Calculated properties

compound & case & functional & remark & Si 2p3/2 BE (vs. E_vac of the adsorbate-free surface, one-point calibration to experiment) [eV] & Si 2p3/2 BE shift from the substrate signal [eV] & Si 2p3/2 initial-state shift vs. the substrate line [eV] & core-hole screening contribution to the Si 2p3/2 BE shift relative to the substrate signal [eV] \\
\hline
dimer-reconstructed Si0.5Ge0.5(100) bearing OH on Si and H on Ge in all dimers, in an alternating left-right pattern along the row & surface Si atom (bonded to O and Si, and to 2 O of the adsorbate; 1.1 Å below the adsorbate-free surface's top heavy atom) beside reacted RuO4 (split into O2Ru (on Ge and Si), O (on Si) and O (on Ge and Si)), at a coverage of 0.82/nm² & r2SCAN ΔSCF on r2SCAN+rVV10 geometries & its lab check passed, but had no case like this; one random arrangement of the alloy; other products may be lower & 105.67 & 2.04 & 0.79 & 1.25 \\